Calculated properties

[r²SCAN on rescaled PBEsol geometries] cubic Ni (space group No. 225), free-standing wire, 0.46 nm across and running along [110],, 4 atoms per unit cell: max. site magnetic moment = 0.88 μ_B, minimum atomic magnetic moment m_min (negative when opposite to the largest moment) = 0.85 μ_B, sum of local magnetic moments per 4-atom cell = 3.46 μ_B
[DFT-r2SCAN] cubic Mo (space group No. 229), decohesion at a (100) layer of tantalum atoms substituting for molybdenum, Ta coverage 2.52 atoms nm⁻² or 1 per 4 primitive 1×1 cells, no net cell charge, cleavage through a 1.58 Å interlayer gap (remark: may be of another magnetic state; r2SCAN probably overstates the clean faces' magnetism): maximum atomic moment m_max at a rigid cleavage opening of 2.2 Å = 0.81 μ_B, maximum local magnetic moment at large rigid separation = 1.02 μ_B
[DFT-r2SCAN] Os2Al3 (space group I4/mmm), free-standing 1.06 nm diameter [100] nanowire, 20 atoms per repeat, as Al12Os8 (remark: magnetic here, unlike the bulk, perhaps spuriously; functionals differ widely on its moments): max. site magnetic moment = 0.83 μ_B, minimum atomic magnetic moment m_min (negative when opposite to the largest moment) = -0.02 μ_B, sum of local magnetic moments per 20-atom cell = 1.67 μ_B